First-principles data

Crystal & System & Method & Remark & Average effective coordination number of Dy & Mean dysprosium bond length ⟨d⟩ [Å] & Mean QTAIM charge of Dy [e] & min. Dy–Dy pair distance [Å] & Nearest oxygen vacancy–dysprosium distance [Å] & Average change in host bond vectors far from the dopant sites [Å] \\
\hline
free-standing ($\bar{1}$11) slab of monoclinic (P21/c) HfO$_2$ with 6 cation layers & clean surfaces, 2 Dy substituting for Hf and 1 O vacancy per 44 Å² cell, dopants in the surface cation layer & r2SCAN+rVV10 & not checked against measurements & 5.45 & 2.250 & 2.11 & 3.48 & 2.12 & 0.01 \\